Simulation summary

Within r²SCAN, cubic InS<sub>4</sub>Sc<sub>2</sub> (Fd-3m) is found to have a volume of 22.6 Å³/atom.
Mg5Ga6O14 (P-1) was studied in HSEsol, where its energy of formation equals -2.39 eV/atom.
orthorhombic ZnSiN2 (Pna21) was studied in HISS, where its theoretical band gap by HISS equals 5.78 eV and its theoretical excess of the least direct gap over the band gap by HISS equals 0.31 eV.
Within r²SCAN, orthorhombic S<sub>6</sub>SnZn<sub>4</sub> (C222) is found to have an energy of formation of -0.82 eV/atom.
SiB2C4SOClF27 (P1) was studied in r2SCAN+D4, where its volume equals 14.3 Å³/atom.
Zr3NbNi2 (Fd-3m) was studied in r²SCAN, where its shear modulus equals 38 GPa and its Young's modulus equals 103 GPa.
triclinic SSe<sub>3</sub>Tc<sub>2</sub> (P-1) was studied in r2SCAN+rVV10, where its energy of formation equals -0.61 eV/atom.
Within r2SCAN+rVV10, Tl4BaTe3 (P4/ncc) is found to have a net moment of 0.00 μB/atom.